the reactant complex of the gas-phase abstraction Pt(CH3)2(CO)2 + CH3 → Pt(CH2)(CH3)(CO)2 + CH4, doublet by ωB97X-D3(BJ) => distance between the C and H atoms whose bond is broken in the reaction 1.10 Å, Mayer bond order for the carbon–hydrogen bond that undergoes cleavage in the reaction 0.95, separation of the carbon and hydrogen atoms between which the reaction forms a bond 2.88 Å, bond order (Mayer) of the C–H bond formed on going from reactants to products 0.00
gas-phase abstraction Co(Me-amd)2 + CH3 → Co(CH3NC(CH3)NCH2)(Me-amd) + CH4, Me-amd: N,N'-dimethylacetamidinate by ωB97X-D3(BJ) => length of the newly formed C–H bond in the second product 1.10 Å, Mayer bond index for the C-H bond formed in the second product 1.00, Hirshfeld charge on C in the second product -0.17 e
pre-reactive complex of the abstraction Ti(CH$_3$)Cl$_3$ + OH → Ti(CH$_2$)Cl$_3$ + H$_2$O in the gas phase, in the doublet electronic state by ωB97X-D3(BJ) => distance between the C and H atoms whose bond is broken in the reaction 1.10 Å, Mayer bond order for the carbon–hydrogen bond that undergoes cleavage in the reaction 0.92, separation of the oxygen and hydrogen atoms between which the reaction forms a bond 2.92 Å, bond order (Mayer) of the O–H bond formed on going from reactants to products 0.00
gas-phase abstraction Rh(EtCp)(chd) + CH3 → Rh(cyclo[C(CH2CH2)CHCHCHCH])(chd) + CH4, chd: 1,3-cyclohexadiene by ωB97X-D3(BJ) => d(C-H) for the reacting bond of reactant 1 1.10 Å, Mayer bond order (MBO) of the reactive C–H bond in the first reactant 0.97, Hirshfeld charge of Rh in the first reactant 0.33 e, Hirshfeld charge of the reaction-site C atom in the first reactant -0.12 e
transition state of the gas-phase abstraction Rh(EtCp)(cod) + H → Rh(cyclo[C(CH2CH2)CHCHCHCH])(cod) + H2, doublet path; cod: 1,5-cyclooctadiene by ωB97X-D3(BJ) => interatomic distance R(C-H) of the cleaving bond 1.39 Å, C-H Mayer bond order (breaking bond) 0.44, H–H distance of the bond being formed 0.93 Å, Mayer bond order of the nascent H–H bond 0.55
transition state of the gas-phase oxidative addition Ru(CH3)Cp(CO) + CH4 → RuH(CH3)2Cp(CO), step 2 of 2 along the singlet reaction coordinate by ωB97X-D3(BJ) => distance between the C and H atoms whose bond is broken in the reaction 1.61 Å, Mayer bond order for the carbon–hydrogen bond that undergoes cleavage in the reaction 0.26, separation of the ruthenium and carbon atoms between which the reaction forms a bond 2.19 Å, bond order (Mayer) of the Ru–C bond formed on going from reactants to products 0.72, separation of the ruthenium and hydrogen atoms between which the reaction forms a bond 1.57 Å, bond order (Mayer) of the Ru–H bond formed on going from reactants to products 0.65
the gas-phase abstraction Cu(P(CH3)3)Cp + OH → Cu(P(CH2)(CH3)2)Cp + H2O by ωB97X-D3(BJ) => d(C-H) for the reacting bond of reactant 1 1.10 Å, Mayer bond order (MBO) of the reactive C–H bond in the first reactant 0.94, Hirshfeld charge of Cu in the first reactant 0.28 e, Hirshfeld charge of the reaction-site C atom in the first reactant -0.17 e
product complex of the gas-phase abstraction Ir(EtCp)(CO)2 + O → Ir(cyclo[C(CHCH3)CHCHCHCH])(CO)2 + OH, triplet state by ωB97X-D3(BJ) => distance between the C and H atoms whose bond is broken in the reaction 4.32 Å, Mayer bond order for the carbon–hydrogen bond that undergoes cleavage in the reaction 0.00, separation of the oxygen and hydrogen atoms between which the reaction forms a bond 0.97 Å, bond order (Mayer) of the O–H bond formed on going from reactants to products 0.97
activated complex in the gas-phase abstraction reaction of Ta(CH$_3$)$_3$Cl$_2$ with atomic oxygen that yields Ta(CH$_2$)(CH$_3$)$_2$Cl$_2$ and OH, on the S = 1 surface by ωB97X-D3(BJ) => interatomic distance R(C-H) of the cleaving bond 1.50 Å, C-H Mayer bond order (breaking bond) 0.37, O···H separation in the nascent bond 1.22 Å, forming-bond O-H Mayer BO 0.44
gas-phase abstraction Rh(EtCp)(CO)2 + CH$_3$ → Rh(cyclo[C(CH$_2$CH$_2$)CHCHCHCH])(CO)$_2$ + CH$_4$ by ωB97X-D3(BJ) => d(C-H) for the reacting bond of reactant 1 1.10 Å, Mayer bond order (MBO) of the reactive C–H bond in the first reactant 0.97, Hirshfeld charge of Rh in the first reactant 0.21 e, Hirshfeld charge of the reaction-site C atom in the first reactant -0.12 e
product complex of the gas-phase abstraction Ni(tmeda)Cl2 + F → Ni(CH3N(CH3)CH2CHN(CH3)CH3)Cl2 + HF, doublet; tmeda: tetramethylethylenediamine by ωB97X-D3(BJ) (remark: spin-contaminated) => distance between the C and H atoms whose bond is broken in the reaction 3.14 Å, Mayer bond order for the carbon–hydrogen bond that undergoes cleavage in the reaction 0.00, separation of the fluorine and hydrogen atoms between which the reaction forms a bond 0.96 Å, bond order (Mayer) of the F–H bond formed on going from reactants to products 0.84
the product complex of the gas-phase abstraction Ru(acac)2(CO)2 + OH → Ru(CH3C(O)CHC(CH2)O)(acac)(CO)2 + H2O, doublet; acac: acetylacetonate by ωB97X-D3(BJ) => distance between the C and H atoms whose bond is broken in the reaction 2.88 Å, Mayer bond order for the carbon–hydrogen bond that undergoes cleavage in the reaction 0.00, separation of the oxygen and hydrogen atoms between which the reaction forms a bond 0.98 Å, bond order (Mayer) of the O–H bond formed on going from reactants to products 0.99